{"compound": "Mg2ZnO3", "space_group": "Immm", "method": "LDA", "remark": "doubtful: it includes the strain energy of another functional's geometry", "formation energy per atom [eV atom⁻¹]": -2.79}